Simulation summary

[PBEsol] V2Sr2BaO8 (R3m, No. 160) (remark: doubtful: the cell and its end members may not have kept one structure): ΔE_mix vs. R-3m Ba3V2O8 and R-3m Sr3V2O8 = 17.90 meV per atom